Computed values

At the HISS level, Ru substituting for Hf in 1T-HfSe2 (P-3m1) (25% Ru) shows a calculated energy of the lowest unoccupied state relative to the highest occupied state of 0.265 eV, a total magnetic moment per cell of 2 Bohr magnetons and a maximum site-projected spin moment of 1.692 Bohr magnetons.

At the DFT-HSE06 level, Ga-site Si (site 1 of 3) in monoclinic In4Ga3AlSb8 (Pm, monoclinic) (sublattice concentration 1/6) shows a calculated energy of the lowest unoccupied state relative to the highest occupied state of 0.000 eV.

At the DFT-PBEsol level, P-site As (site 2 of 2) in orthorhombic GaBP2 (Pmc2_1, orthorhombic) (sublattice concentration 1/16) shows a calculated energy of the lowest unoccupied state relative to the highest occupied state of 0.096 eV.

At the HSE06+D3(BJ) level, a neutral Te interstitial in Mo4SSe6Te (P3m1) (48-atom cell) (remark: doubtful: the cells may differ in a second way, such as a distortion that only some of them made, so their differences needn't come from the stated change) shows a calculated energy of the lowest unoccupied state relative to the highest occupied state of 0.168 eV.